Simulation summary

| Compound | System | Functional | Remark | Result |
|---|---|---|---|---|
| trimethyl(pyrrolidino)silane adsorbed on diamond(100)-(2×1), with one H on each dimer atom | associative (non-dissociative) adsorption at 0.99 nm⁻² | HSE06-D3//r2SCAN+rVV10 | not checked against measurements | adsorption energy E_ads (negative = exothermic) -0.65 eV |
| CH3F adsorbed on NiSi(111) exposing both Ni and Si atoms | - | optB88-vdW//rev-vdW-DF2 | the same calculation in rev-vdW-DF2 missed its lab check | E_ads (negative if bound) -0.29 eV; formation energy taking CH4(g), HF(g) and H2(g) as reference states 0.79 eV |